Calculated properties

Fr2BaSrF6 (space group Fm-3m) / DFT-HSE06 / calculated band gap Eg 7.4 eV
SnGe2 (space group #164), -1% equibiaxial strain in (0001) / HSE12 / calculated band gap Eg 0.0 eV
CdAl4P4Te (space group #160), uniaxial strain ∥ [11-20]: +1% / SevenNet-0 (machine-learned potential) / mean atomic volume 23 Å³/atom
TiSi4C5 (space group #156) / DFT-PBEsol (remark: doubtful) / hole effective mass mh* harmonically averaged over directions 0.587 m₀